## BaHfSe3 (space group Pnma)
r2SCAN+rVV10 results
net magnetic moment μ: 0.0 Bohr magnetons per atom

## RbCuO (space group I4/mmm)
rev-vdW-DF2 results
net magnetic moment μ: 0.0 Bohr magnetons per atom